1. Al$_{4}$Ga$_{2}$SSe$_{5}$, freestanding sheet: PBEsol (remark: doubtful: the cell and its end members may not have kept one structure) alloy formation energy referenced to the corresponding Al$_{6}$Se$_{5}$S and Ga$_{6}$Se$_{5}$S sheets -9.022 meV per atom